Calculated properties

Crystal & Space group & System & Functional & Remark & Result \\
\hline
tetragonal Sc2NbSi2(101) & P4/mbm, tetragonal & 13.0 Å thick & r²SCAN & - & DOS near E_F (about ±0.2 eV) 0.760 states/eV per atom \\
ordered GaP0.5Sb0.5 & - & (010)-oriented film, thickness ≈ 7 Å, indexed as {11-20} in the underlying hexagonal cell, Al substituted for the outermost Ga & LDA & doubtful & DOS near E_F (about ±0.2 eV) 0.399 states/eV per atom \\
orthorhombic NbPtB & Cmcm, orthorhombic & carbon substituting for boron (CB), 1 in every 10 substituted & PET-OMat-S (machine-learned potential) & - & substitution energy 1.72 eV \\
orthorhombic BaAg2GeS4(010) & I222, orthorhombic & 10.3 Å thick & PBEsol & - & electron affinity (EA) 4.01 eV \\